Simulation summary

compound & space group & system & theory & remark & result \\
\hline
monoclinic HfO2 & P21/c & Al on Hf's site, charge +1, spin 1, about C1 symmetry, nucleus: Al with 6 O at 1.84 to 2.10 Å, part of the defect, 2.1 Å from the atom with the most spin & DD-PBE0 on HSE06 geometries & a lower, rearranged state exists; the isotropic part lacks core polarization & ²⁷Al Fermi contact coupling A$_{iso}$ -7.58 MHz; ²⁷Al anisotropic hyperfine constant b (A∥ = a + 2b) 0.40 MHz \\
reaction Mo((CH3)3CN)2Cl2(g) + 3/4 (CH3)2NNH2(g) → Mo(s) + 5/2 CH3C(CH3)NH(g) + 3/4 CH3NCH2(g) + 1/4 CH3CN(g) + 2 HCl(g) & - & - & ωB97M-V with measured sublimation enthalpies & this method missed its lab check & reaction enthalpy at 298 K 1.18 eV \\
amorphous phase of In-Ga-Zn-O with 1:1:2 cation stoichiometry & - & Zn atom (neighbours O at 1.90, 1.92, 2.00 and 2.06 Å; nearest metal Zn at 2.76 Å; 4.83 Å from the defect) at an O vacancy (charge +1; the missing O was bonded to 1 In, 1 Ga and 2 Zn; nearest metals In at 1.8 Å, Zn at 2.4 Å, Zn at 2.4 Å, Ga at 2.7 Å and Zn at 3.4 Å) & HSE06 on r2SCAN geometries & not checked against measurements; a learned potential made the glass; the isotropic part lacks core polarization; this form is never the stable one in HSE06 & A$_{iso}$(⁶⁷Zn) 6.4 MHz; ⁶⁷Zn hyperfine tensor eigenvalue closest to zero 5.9 MHz; principal value of A(⁶⁷Zn) with the second-largest magnitude 6.0 MHz; principal ⁶⁷Zn HFCC (largest in magnitude) 7.3 MHz \\
amorphous phase of InGaZnO$_{4}$ (3 K/ps quench) & - & O atom (bonded to 1 In, 1 Ga and 1 Zn; 3.17 Å from the defect) at an O vacancy holding one H (charge +1; as H on metal; the missing O was bonded to 2 In, 1 Ga and 1 Zn; nearest metals In at 2.1 Å, Zn at 2.2 Å, Ga at 2.2 Å, In at 2.8 Å and Ga at 3.3 Å) & HSE06 on r2SCAN geometries & such values missed their lab check; a learned potential made the glass; includes a lasting rearrangement of the glass & ¹⁷O C_Q 5.25 MHz \\
IrAl & Pm-3m & free-standing 2.96 nm thick (110) film, 14 atomic layers, 300 K, current along [001] & PBEsol + non-self-consistent spin-orbit coupling on rescaled r2SCAN geometries & not checked against measurements & Sharvin conductance per unit width with E$_{F}$ shifted by -0.2 eV 16.5 G₀/nm; Sharvin conductance per unit width with E$_{F}$ shifted by -0.1 eV 15.7 G₀/nm; Sharvin conductance per unit width with E$_{F}$ shifted by +0.1 eV 15.4 G₀/nm; Sharvin conductance per unit width with E$_{F}$ shifted by +0.2 eV 16.5 G₀/nm \\
β-Si$_{3}$N$_{4}$(0001) with 6.0 NH$_{2}$/nm² and 6.0 NH/nm² & - & band of the torsion of NH2 bonded to N (mixed with the skeletal bend at Mo bonded to four F and two N; one mode per cell) at the reacting site after the step N-MoF5* + N2H4 → N-MoF4(NHNH2)* + HF (earlier: MoF6 binds at N-H and loses F as HF; one surface proton had also moved), 1.5 nm² cell & PBEsol & not checked against measurements; the product may have lower forms; less sure, as it couples to atoms that were held & surface-normal component of the infrared intensity per cell 0.5 km/mol \\
gas-phase reaction Al(CH3CH(CH3)O)(C2H5)2 → Al(C2H5)2(CH3) + CH3CHO & - & - & r2SCAN+rVV10//PBE0-D3(BJ) & the same calculation in ωB97M-V missed its lab check on main-group barriers; the saddle lies below the separated products & enthalpy barrier at 298 K for one step 136.4 kJ mol⁻¹ \\
HfCp(NMe2)3 adsorbed on bare Si(100), with buckled dimers (p(2×2)) & - & coverage 0.85 per nm², intact & r2SCAN+rVV10 & partly dissociated, with a bond stretched by over 18% & shortest bond from adsorbate Hf to surface Si 2.98 Å; shortest bond from adsorbate N to surface Si 1.86 Å; largest Δr(Hf–N) upon adsorption 0.465 Å; largest Δr(Hf–C) upon adsorption 0.068 Å; largest Δr(C–N) upon adsorption 0.037 Å \\
amorphous SiO$_{2}$ with 4.1 OH/nm² & - & reaction O-H* + Ru(EtCp)2 → O-Ru(EtCp)* + EtCpH (Ru(EtCp)2 = bis(ethylcyclopentadienyl)ruthenium) at a full inhibitor layer of 2,2,6,6-tetramethyl-3,5-heptanedione (enol) (bound by Hthd + OH* → C11H19O2* + H2O; 1.4 per nm²), less one molecule per cell,, 1.45 nm² cell & rev-vdW-DF2//r2SCAN+rVV10 & not checked against measurements; one patch of a glass that a learned potential made; the slab has a lower form & TS energy relative to separated reactants 0.73 eV; activation energy from the adsorbed state 1.66 eV; reaction energy before product desorption, relative to the separated reactants -0.18 eV; overall reaction energy, separated reactants to separated products 1.83 eV \\
SiH4 adsorbed on GaN(10-10), with one F on each top Ga and one H on each top N & - & coverage 1.01 per nm², intact & r2SCAN+rVV10 & - & min. nonbonded d(Si···H), Si in adsorbate, H in surface 2.79 Å; largest Δr(Si–H) upon adsorption 0.008 Å \\
4H-SiC & P63mc & C on Si's site next to Cl on C's site, 4H polytype, charge +3, Cs symmetry, local vibrational mode: the 3rd highest of 4, mostly of atoms other than the defect's C, in a phonon gap & HSE06 at r2SCAN's lattice & its lab check passed, but had no case like this & harmonic wavenumber 654 cm^-1 \\
ordered Hf$_{0.5}$Zr$_{0.5}$O$_{2}$ & P-1, #2 & As$_{\mathrm{O}}$ center, an ordered alloy, on the 2i site with 1 Hf + 2 Zr + 1 O neighbours at a mean 2.20 Å & HSE06 & - & shortest As–O bond length, q = +5 1.76 Å; As off-site displacement, q = +5 1.93 Å; shortest As–O bond length, q = +3 1.81 Å; As off-site displacement, q = +3 1.35 Å; shortest As–O bond length, q = +1 1.98 Å; As off-site displacement, q = +1 1.38 Å \\